## Pd2CuGa [P4/mmm], +0.8% biaxial strain in the (001) plane
r2SCAN results
density of states within about 0.2 eV of the Fermi level: 0.189 states/eV per atom
mean Fermi velocity: 6.518 10⁵ m/s
energy relative to the unstrained cell: 0.867 meV/atom
mean in-plane stress, positive in tension: 1.318 GPa